| crystal | space group | functional | result |
|---|---|---|---|
| CsAgTc$_{2}$O$_{8}$ | C2/m, no. 12 | r2SCAN | volume per atom 17.7 Å^3/atom |
| Pb(HF$_{2}$)F$_{3}$ | C2/c, no. 15 | r2SCAN+rVV10 | calculated band gap 2.99 eV |
| CsCr$_{2}$TiO$_{8}$ | C2/m, no. 12 | r2SCAN+U | magnetization 0.056 T; degree of spin polarisation at the Fermi energy 100 % |
| ThSc$_{2}$ | R$\bar{3}$m, no. 166 | r2SCAN | N(E$_{F}$) 1.34 per eV per atom |
| K$_{2}$PmSmTe$_{4}$ | P2/m, no. 10 | r2SCAN+rVV10 | conduction-band effective mass at 2° from the normal to the (001) plane 0.72 m_0; electron mass transverse to that direction 0.42 m_0 |
| Ti$_{4}$NiZn | P4/mmm, no. 123 | r2SCAN | B$_{0}$ 135 GPa |
| Ho3Ni6Si2 | Im-3m | r2SCAN | number of electrons per f.u. not assigned to any atom 0.17 |
| TiCu$_{2}$P$_{2}$ | P$\bar{3}$m1, no. 164 | r2SCAN | unscreened free-electron (Drude) plasma energy 2.48 eV; minimum Drude plasma frequency over polarization directions 2.18 eV; lowest plasmon energy 19.46 eV; fraction of incident sunlight absorbed by an opaque specimen 47 %; VLT (10 nm film) 20 %; width of the photon-energy range with hyperbolic dispersion 0.00 eV |